Computed values

When hexagonal YScCTe [P63mc] is calculated with DFT-r2SCAN, the Re(ε) at 633 nm is 11 and the ε_2 at 633 nm is 10.